Computed values

| crystal | symmetry | case | method | result |
|---|---|---|---|---|
| Ba5Al4HfO13 | P63/mmc | - | DFT (r2SCAN) | calculated density 6.02 g/cm³; cohesion energy 6.22 eV per atom |
| ErLuCl6 | R-3 | (01-12) surface | r2SCAN+rVV10 | non-dissociative H2O adsorption energy E_ads with the chosen functional -1.52 eV |